crystal  symmetry  system  theory  Li site moment, m(Li) [μ_B]  relaxation volume [Å³]  d_min(Li-Si) [Å]  d_min(Li-Ru) [Å]
RuSi  Pm3̄m, no. 221  one excess Li atom, having taken the site of one Si, which it pushed off  r2SCAN meta-GGA  0  19.1  2.10  2.37